Calculated properties

At the rev-vdW-DF2 level, orthorhombic HNaO shows a calculated excess of a free layer's least direct gap over its band gap of 0.00 eV, a depth of a free layer's highest filled level below the vacuum's of 4.29 eV, a step in the vacuum level across a free layer of 0.00 eV, a calculated excess of a free layer's band gap over the crystal's of -0.40 eV and a net moment of a free layer of 0 μB per nm².

According to r2SCAN+rVV10, BC8N (Pc) has a calculated excess of a free layer's least direct gap over its band gap of 0.00 eV, a depth of a free layer's highest filled level below the vacuum's of 4.22 eV, a step in the vacuum level across a free layer of 0.00 eV, a calculated excess of a free layer's band gap over the crystal's of 0.04 eV and a net moment of a free layer of 0 μB per nm².

According to rev-vdW-DF2, BrOY (#129) has a calculated excess of a free layer's least direct gap over its band gap of 0.00 eV, a depth of a free layer's highest filled level below the vacuum's of 7.37 eV, a step in the vacuum level across a free layer of 0.00 eV, a calculated excess of a free layer's band gap over the crystal's of 0.27 eV and a net moment of a free layer of 0 μB per nm².

At the rev-vdW-DF2 level, InSbSe6Si2 (#146) shows a calculated excess of a free layer's least direct gap over its band gap of 0.40 eV, a depth of a free layer's highest filled level below the vacuum's of 5.77 eV, a step in the vacuum level across a free layer of 0.00 eV, a calculated excess of a free layer's band gap over the crystal's of 0.16 eV and a net moment of a free layer of 0 μB per nm².

According to optB86b-vdW, MoSeS (P3m1) has a calculated excess of a free layer's least direct gap over its band gap of 0.00 eV, a depth of a free layer's highest filled level below the vacuum's of 5.81 eV, a step in the vacuum level across a free layer of 0.74 eV, a calculated excess of a free layer's band gap over the crystal's of 1.54 eV and a net moment of a free layer of 0 μB per nm².

At the r2SCAN+rVV10 level, ScI3 (R-3) shows a calculated excess of a free layer's least direct gap over its band gap of 0.17 eV, a depth of a free layer's highest filled level below the vacuum's of 6.52 eV, a step in the vacuum level across a free layer of 0.00 eV, a calculated excess of a free layer's band gap over the crystal's of 0.14 eV and a net moment of a free layer of 0 μB per nm².

According to rev-vdW-DF2, AuOTl (#69) has a calculated excess of a free layer's least direct gap over its band gap of 0.32 eV, a depth of a free layer's highest filled level below the vacuum's of 4.51 eV, a step in the vacuum level across a free layer of 0.00 eV, a calculated excess of a free layer's band gap over the crystal's of 2.17 eV and a net moment of a free layer of 0 μB per nm².

According to r2SCAN+D4, ordered WTe0.5Se0.5S (#31) has a calculated excess of a free layer's least direct gap over its band gap of 0.12 eV, a depth of a free layer's highest filled level below the vacuum's of 5.39 eV, a step in the vacuum level across a free layer of 1.19 eV, a calculated excess of a free layer's band gap over the crystal's of 0.72 eV and a net moment of a free layer of 0 μB per nm².

According to rev-vdW-DF2, CdClO2Tl (#164) has a calculated excess of a free layer's least direct gap over its band gap of 0.00 eV, a depth of a free layer's highest filled level below the vacuum's of 8.09 eV, a step in the vacuum level across a free layer of 0.00 eV, a calculated excess of a free layer's band gap over the crystal's of 0.16 eV and a net moment of a free layer of 0 μB per nm².

At the r2SCAN+D4 level, trigonal Ge2Sb2Te5 shows a calculated excess of a free layer's least direct gap over its band gap of 0.02 eV, a depth of a free layer's highest filled level below the vacuum's of 4.89 eV, a step in the vacuum level across a free layer of 0.00 eV, a calculated excess of a free layer's band gap over the crystal's of 0.43 eV and a net moment of a free layer of 0 μB per nm².

At the vdW-DF-cx level, Cl2MgO8 (#147) shows a calculated excess of a free layer's least direct gap over its band gap of 0.00 eV, a depth of a free layer's highest filled level below the vacuum's of 8.99 eV, a step in the vacuum level across a free layer of 0.00 eV, a calculated excess of a free layer's band gap over the crystal's of 0.23 eV and a net moment of a free layer of 0 μB per nm².

At the r2SCAN+rVV10 level, BrCu-IV shows a calculated excess of a free layer's least direct gap over its band gap of 0.00 eV, a depth of a free layer's highest filled level below the vacuum's of 5.43 eV, a step in the vacuum level across a free layer of 0.00 eV, a calculated excess of a free layer's band gap over the crystal's of 0.69 eV and a net moment of a free layer of 0 μB per nm².

According to rev-vdW-DF2, ZrNCl (R-3m) has a calculated excess of a free layer's least direct gap over its band gap of 0.21 eV, a depth of a free layer's highest filled level below the vacuum's of 6.86 eV, a step in the vacuum level across a free layer of 0.00 eV, a calculated excess of a free layer's band gap over the crystal's of 0.16 eV and a net moment of a free layer of 0 μB per nm².

At the optB86b-vdW level, tetragonal OSn shows a calculated excess of a free layer's least direct gap over its band gap of 0.12 eV, a depth of a free layer's highest filled level below the vacuum's of 5.60 eV, a step in the vacuum level across a free layer of 0.00 eV, a calculated excess of a free layer's band gap over the crystal's of 2.91 eV and a net moment of a free layer of 0 μB per nm².

At the rev-vdW-DF2 level, AcHCl2 (P63/mmc) shows a calculated excess of a free layer's least direct gap over its band gap of 0.35 eV, a depth of a free layer's highest filled level below the vacuum's of 7.49 eV, a step in the vacuum level across a free layer of 0.00 eV, a calculated excess of a free layer's band gap over the crystal's of 0.39 eV and a net moment of a free layer of 0 μB per nm².

At the r2SCAN+rVV10 level, As2Si (#113) shows a calculated excess of a free layer's least direct gap over its band gap of 0.24 eV, a depth of a free layer's highest filled level below the vacuum's of 5.85 eV, a step in the vacuum level across a free layer of 0.00 eV, a calculated excess of a free layer's band gap over the crystal's of 1.00 eV and a net moment of a free layer of 0 μB per nm².

At the r2SCAN+rVV10 level, HLiO (#129) shows a calculated excess of a free layer's least direct gap over its band gap of 0.00 eV, a depth of a free layer's highest filled level below the vacuum's of 5.44 eV, a step in the vacuum level across a free layer of 0.00 eV, a calculated excess of a free layer's band gap over the crystal's of -0.20 eV and a net moment of a free layer of 0 μB per nm².

At the r2SCAN+rVV10 level, Zr2Te3Cl4 (Cm) shows a calculated excess of a free layer's least direct gap over its band gap of 0.00 eV, a depth of a free layer's highest filled level below the vacuum's of 6.07 eV, a step in the vacuum level across a free layer of 0.55 eV, a calculated excess of a free layer's band gap over the crystal's of 0.35 eV and a net moment of a free layer of 0 μB per nm².

At the rev-vdW-DF2 level, BrInO (#59) shows a calculated excess of a free layer's least direct gap over its band gap of 0.11 eV, a depth of a free layer's highest filled level below the vacuum's of 7.30 eV, a step in the vacuum level across a free layer of 0.00 eV, a calculated excess of a free layer's band gap over the crystal's of 0.34 eV and a net moment of a free layer of 0 μB per nm².

According to r2SCAN+D4, BFO (#29) has a calculated excess of a free layer's least direct gap over its band gap of 0.00 eV, a depth of a free layer's highest filled level below the vacuum's of 10.90 eV, a step in the vacuum level across a free layer of 0.00 eV, a calculated excess of a free layer's band gap over the crystal's of 0.13 eV and a net moment of a free layer of 0 μB per nm².

According to rev-vdW-DF2, ClLuO (#166) has a calculated excess of a free layer's least direct gap over its band gap of 0.46 eV, a depth of a free layer's highest filled level below the vacuum's of 8.03 eV, a step in the vacuum level across a free layer of 0.00 eV, a calculated excess of a free layer's band gap over the crystal's of 0.14 eV and a net moment of a free layer of 0 μB per nm².

At the rev-vdW-DF2 level, Cl2HY (#194) shows a calculated excess of a free layer's least direct gap over its band gap of 0.08 eV, a depth of a free layer's highest filled level below the vacuum's of 7.51 eV, a step in the vacuum level across a free layer of 0.00 eV, a calculated excess of a free layer's band gap over the crystal's of 0.35 eV and a net moment of a free layer of 0 μB per nm².

According to r2SCAN+rVV10, BiInTe3 (#156) has a calculated excess of a free layer's least direct gap over its band gap of 0.20 eV, a depth of a free layer's highest filled level below the vacuum's of 5.31 eV, a step in the vacuum level across a free layer of 0.87 eV, a calculated excess of a free layer's band gap over the crystal's of 0.17 eV and a net moment of a free layer of 0 μB per nm².

At the vdW-DF-cx level, HNbSe2 (#194) shows a calculated excess of a free layer's least direct gap over its band gap of 0.39 eV, a depth of a free layer's highest filled level below the vacuum's of 6.14 eV, a step in the vacuum level across a free layer of 0.00 eV, a calculated excess of a free layer's band gap over the crystal's of 0.93 eV and a net moment of a free layer of 0 μB per nm².